formula & symmetry & system & theory & result \\
\hline
NbCoSn & F-43m & temperature: 300, bands: hse06, carriers: holes, doping: 19 & AMSET without the carriers' screening of phonons (r²SCAN's bands fitted to HSE06's, with spin-orbit coupling) & thermoelectric power from AMSET for 10¹⁹ holes/cm³ at room temperature 452 μV/K; p-type PF_max (AMSET, 300 K) 122.5 μW/(cm K²); p-type PF_max (AMSET, best axis, 300 K) 122.5 μW/(cm K²); ratio of the maximum p-type power factor along the best axis to the worst-axis power factor at the same carrier concentration (AMSET, 300 K) 1.0; figure of merit zT at room temperature and optimal hole doping, using an assumed value of κ_l 1.31 \\
CoTaGe & F-43m, No. 216 & temperature: 300, bands: hse06, carriers: holes, doping: 19 & AMSET without the carriers' screening of phonons (r²SCAN's bands fitted to HSE06's, with spin-orbit coupling) & thermoelectric power from AMSET for 10¹⁹ holes/cm³ at room temperature 445 μV/K; p-type PF_max (AMSET, 300 K) 78.1 μW/(cm K²); p-type PF_max (AMSET, best axis, 300 K) 78.1 μW/(cm K²); ratio of the maximum p-type power factor along the best axis to the worst-axis power factor at the same carrier concentration (AMSET, 300 K) 1.0; figure of merit zT at room temperature and optimal hole doping, using an assumed value of κ_l 1.16 \\
Bi4Au3ThLaBa & Cc, No. 9 & temperature: 300, bands: hse06, carriers: holes, doping: 19 & AMSET without the carriers' screening of phonons (r²SCAN's bands fitted to HSE06's, with spin-orbit coupling) & thermoelectric power from AMSET for 10¹⁹ holes/cm³ at room temperature 324 μV/K; p-type PF_max (AMSET, 300 K) 29.3 μW/(cm K²); p-type PF_max (AMSET, best axis, 300 K) 32.4 μW/(cm K²); ratio of the maximum p-type power factor along the best axis to the worst-axis power factor at the same carrier concentration (AMSET, 300 K) 1.3; figure of merit zT at room temperature and optimal hole doping, using an assumed value of κ_l 0.57 \\
VCoSi & F-43m & temperature: 300, bands: hse06, carriers: holes, doping: 19 & AMSET without the carriers' screening of phonons (r²SCAN's bands fitted to HSE06's, with spin-orbit coupling) & thermoelectric power from AMSET for 10¹⁹ holes/cm³ at room temperature 479 μV/K; p-type PF_max (AMSET, 300 K) 125.2 μW/(cm K²); p-type PF_max (AMSET, best axis, 300 K) 125.2 μW/(cm K²); ratio of the maximum p-type power factor along the best axis to the worst-axis power factor at the same carrier concentration (AMSET, 300 K) 1.0; figure of merit zT at room temperature and optimal hole doping, using an assumed value of κ_l 1.61 \\
Cs2NaNiPd2RhTe6 & C2/m & temperature: 300, bands: hse06, carriers: holes, doping: 19 & AMSET without the carriers' screening of phonons (r²SCAN's bands fitted to HSE06's, with spin-orbit coupling) & thermoelectric power from AMSET for 10¹⁹ holes/cm³ at room temperature 428 μV/K; p-type PF_max (AMSET, 300 K) 16.8 μW/(cm K²); p-type PF_max (AMSET, best axis, 300 K) 25.7 μW/(cm K²); ratio of the maximum p-type power factor along the best axis to the worst-axis power factor at the same carrier concentration (AMSET, 300 K) 2.1; figure of merit zT at room temperature and optimal hole doping, using an assumed value of κ_l 0.40 \\
BaGe2As2 & P4_2mc, No. 105 & temperature: 300, bands: hse06, carriers: holes, doping: 19 & AMSET without the carriers' screening of phonons (r²SCAN's bands fitted to HSE06's, with spin-orbit coupling) & thermoelectric power from AMSET for 10¹⁹ holes/cm³ at room temperature 152 μV/K; p-type PF_max (AMSET, 300 K) 4.0 μW/(cm K²); p-type PF_max (AMSET, best axis, 300 K) 4.0 μW/(cm K²); ratio of the maximum p-type power factor along the best axis to the worst-axis power factor at the same carrier concentration (AMSET, 300 K) 1.0; figure of merit zT at room temperature and optimal hole doping, using an assumed value of κ_l 0.11 \\
rock-salt PbTe & Fm-3m, No. 225 & temperature: 300, bands: hse06, carriers: holes, doping: 19 & AMSET without the carriers' screening of phonons (r²SCAN's bands fitted to HSE06's, with spin-orbit coupling) & thermoelectric power from AMSET for 10¹⁹ holes/cm³ at room temperature 124 μV/K; p-type PF_max (AMSET, 300 K) 45.3 μW/(cm K²); p-type PF_max (AMSET, best axis, 300 K) 45.3 μW/(cm K²); ratio of the maximum p-type power factor along the best axis to the worst-axis power factor at the same carrier concentration (AMSET, 300 K) 1.0; figure of merit zT at room temperature and optimal hole doping, using an assumed value of κ_l 0.36 \\
half-Heusler PtYSb & - & temperature: 300, bands: hse06, carriers: holes, doping: 19 & AMSET without the carriers' screening of phonons (r²SCAN's bands fitted to HSE06's, with spin-orbit coupling) & thermoelectric power from AMSET for 10¹⁹ holes/cm³ at room temperature 188 μV/K; p-type PF_max (AMSET, 300 K) 34.8 μW/(cm K²); p-type PF_max (AMSET, best axis, 300 K) 34.8 μW/(cm K²); ratio of the maximum p-type power factor along the best axis to the worst-axis power factor at the same carrier concentration (AMSET, 300 K) 1.0; figure of merit zT at room temperature and optimal hole doping, using an assumed value of κ_l 0.72 \\
Li4BaSe3 & R-3m & temperature: 300, bands: hse06, carriers: holes, doping: 19 & AMSET (r²SCAN's bands fitted to HSE06's, with spin-orbit coupling) & thermoelectric power from AMSET for 10¹⁹ holes/cm³ at room temperature 322 μV/K \\
wurtzite GaP & - & temperature: 300, bands: hse06, carriers: holes, doping: 19 & AMSET (r²SCAN's bands fitted to HSE06's, with spin-orbit coupling) & thermoelectric power from AMSET for 10¹⁹ holes/cm³ at room temperature 285 μV/K; p-type PF_max (AMSET, 300 K) 25.8 μW/(cm K²); p-type PF_max (AMSET, best axis, 300 K) 27.4 μW/(cm K²); ratio of the maximum p-type power factor along the best axis to the worst-axis power factor at the same carrier concentration (AMSET, 300 K) 1.2; figure of merit zT at room temperature and optimal hole doping, using an assumed value of κ_l 0.47 \\
RhNi3NaCs2Te6 & R-3m, No. 166 & temperature: 300, bands: hse06, carriers: holes, doping: 19 & AMSET without the carriers' screening of phonons (r²SCAN's bands fitted to HSE06's, with spin-orbit coupling) & thermoelectric power from AMSET for 10¹⁹ holes/cm³ at room temperature 499 μV/K; p-type PF_max (AMSET, 300 K) 31.9 μW/(cm K²); p-type PF_max (AMSET, best axis, 300 K) 43.4 μW/(cm K²); ratio of the maximum p-type power factor along the best axis to the worst-axis power factor at the same carrier concentration (AMSET, 300 K) 4.7; figure of merit zT at room temperature and optimal hole doping, using an assumed value of κ_l 0.66 \\
CdAs4 & P4_12_12, No. 92 & temperature: 300, bands: hse06, carriers: holes, doping: 19 & AMSET without the carriers' screening of phonons (r²SCAN's bands fitted to HSE06's, with spin-orbit coupling) & thermoelectric power from AMSET for 10¹⁹ holes/cm³ at room temperature 291 μV/K; p-type PF_max (AMSET, 300 K) 14.9 μW/(cm K²); p-type PF_max (AMSET, best axis, 300 K) 19.0 μW/(cm K²); ratio of the maximum p-type power factor along the best axis to the worst-axis power factor at the same carrier concentration (AMSET, 300 K) 1.5; figure of merit zT at room temperature and optimal hole doping, using an assumed value of κ_l 0.23 \\